DFT results

## amorphous InGaZnO4 of low density (4.75 g/cm³), Ga atom (neighbours O at 1.73, 1.79 and 1.81 Å; nearest metal Ga at 2.96 Å; 2.45 Å from the defect) at an O vacancy (charge +2; the missing O was bonded to 1 In and 1 Ga; nearest metals In at 2.4 Å, Ga at 2.5 Å, In at 3.0 Å, Ga at 3.3 Å and Zn at 3.3 Å)
HSE06 ΔSCF on r²SCAN geometries results
remark: not checked against measurements; a learned potential made the glass; includes a lasting rearrangement of the glass; without the cell's charged background, about 0.2 eV higher per unit of positive charge
core-level Ga 2p binding-energy shift (relative to its element's mean in the defect-free film): 1.19 eV